Simulation summary

rubidium palladium carbide Rb2PdC2 (#164), same cell size and shape as K2PdC2 by PET-OMat-S+D3(BJ) (machine-learned potential) => G_VRH 15.59 GPa, VRH Young's modulus 42.24 GPa, elastic constant C11 51.01 GPa, elastic constant C12 35.10 GPa, elastic constant C13 20.90 GPa, elastic constant C33 250.0 GPa
TaSi7C8 (#160) by PET-MAD-S 1.6 (machine-learned potential) => volume 10.8 Å³ per atom